Simulation summary

Task: estimate the PET-OMAD-S+D3(BJ) (machine-learned potential) result for WMoS2Te2 (space group P-6m2) (+1% uniaxial strain along [0001], other dimensions held).
Answer: lowest optical phonon at the zone centre (negative if imaginary) 33.77 cm⁻¹

Task: estimate the PET-OMAD-S (machine-learned potential) result for GeSi2C2Sn (space group Imm2).
Answer: lowest optical phonon at the zone centre (negative if imaginary) 77.03 cm⁻¹

Experimentally, unstrained Na2CO3 (C2/m) has a refractive index of 1.535 (powder).
Task: estimate the PBE result for natrite (Na2CO3) (+1.5% biaxial strain in the (001) plane, other dimensions held).
Answer: lowest optical phonon at the zone centre (negative if imaginary) -83.61 cm⁻¹, mean electronic relative permittivity 2.309 and long-wavelength refractive index (mean over directions) 1.520

Q: What does PBEsol give for scandium indium aluminum oxide (Sc2InAlO6) (space group R3)?
A: The lowest optical phonon at the zone centre (negative if imaginary) is 164.3 cm⁻¹, the mean electronic relative permittivity is 4.488, the long-wavelength refractive index (mean over directions) is 2.119 and the birefringence (extraordinary less ordinary index) is -0.058.

Q: What does PET-OMat-S+D3(BJ) (machine-learned potential) give for barium zirconium titanium oxide (Ba2ZrTiO6) (space group Fm-3m) (+0.5% uniaxial strain along [110])?
A: The lowest optical phonon at the zone centre (negative if imaginary) is 100.1 cm⁻¹.

Task: estimate the MACE-MPA-0 (machine-learned potential) result for MnNiCo6 (space group P4/mmm).
Answer: lowest optical phonon at the zone centre (negative if imaginary) 127.1 cm⁻¹

Task: estimate the PET-OMAD-S (machine-learned potential) result for Ge3Sn3N8 (space group R3).
Answer: lowest optical phonon at the zone centre (negative if imaginary) 89.88 cm⁻¹

Q: What does PBE+D3(BJ) give for indium gallium selenide (InGaSe2) (space group P63mc) (-1.5% biaxial strain in the (0001) plane)?
A: The lowest optical phonon at the zone centre (negative if imaginary) is 18.07 cm⁻¹.

Task: estimate the PET-OMat-S (machine-learned potential) result for PbPTe3 (space group P21/c).
Answer: lowest optical phonon at the zone centre (negative if imaginary) 20.16 cm⁻¹

Task: estimate the SevenNet-0 (machine-learned potential) result for YNbO4 (space group Imm2).
Answer: lowest optical phonon at the zone centre (negative if imaginary) 37.02 cm⁻¹

Task: estimate the CHGNet 0.3.0 (machine-learned potential) result for cubic WO3 (+1% biaxial strain in the (110) plane).
Answer: lowest optical phonon at the zone centre (negative if imaginary) -214.8 cm⁻¹

Task: estimate the PBEsol result for indium gallium aluminum antimonide (InGaAlSb3) (space group P3m1) (+3.6% uniaxial strain along [11-20], other dimensions held).
Answer: lowest optical phonon at the zone centre (negative if imaginary) 33.97 cm⁻¹

Q: What does PBE give for GaAlPSb (space group P3m1)?
A: The lowest optical phonon at the zone centre (negative if imaginary) is 64.49 cm⁻¹.

Q: What does PBE give for alpha-LiAlO2 (space group R-3m) (+1% biaxial strain in the (0001) plane)?
A: The lowest optical phonon at the zone centre (negative if imaginary) is 226.4 cm⁻¹.

Q: What does r²SCAN give for GeSi5 (space group Pmma) (at 4.5 GPa)?
A: The lowest optical phonon at the zone centre (negative if imaginary) is 86.25 cm⁻¹.

Q: What does rigid-ion Morse (force field) give for BaCaGe2O6 (space group P4/mmm)?
A: The lowest optical phonon at the zone centre (negative if imaginary) is 138.1 cm⁻¹.